DFT results

crystal & symmetry & theory & result \\
\hline
N9NbSi2Sr7 & P2_1/m, no. 11 & G0W0@r2SCAN, before the exciton & theoretical G0W0 band gap without excitonic effects 3.06 eV \\
Cl3FeOPd & Pmn2_1, no. 31 & r2SCAN+U+rVV10 & theoretical E_gap 1.02 eV \\